DFT results

HSE06 ΔSCF on r2SCAN+rVV10 geometries run on bare AlN(10-10), surface Al atom (bonded to 3 N, and to Cl of the adsorbate; 0.1 Å above the adsorbate-free surface's top heavy atom; one of 5 alike) beside reacted TaCl5 (split into Cl4Ta (on Al and N) and Cl (on Al)), coverage 1.08 per nm² (remark: its lab check passed, but had no case like this; other products may be lower) finished: core-level Al 2p3/2 binding-energy shift (relative to the substrate's own line) = 1.13 eV
r2SCAN ΔSCF on r2SCAN+rVV10 geometries run on bare α-Al2O3(0001), surface Al atom (bonded to 3 O, and to Cl of the adsorbate; 0.3 Å above the adsorbate-free surface's top heavy atom; one of 3 alike) beside intact adsorbed NbCl5, coverage 0.73 per nm² (remark: its lab check passed, but had no case like this; at best metastable, as a reacted form is lower) finished: core-level Al 2p3/2 binding-energy shift (relative to the substrate's own line) = 0.19 eV, initial-state part of the Al 2p3/2 shift (relative to the substrate's own line) = 0.04 eV, final-state (screening) part of the Al 2p3/2 shift (relative to the substrate's own line) = 0.15 eV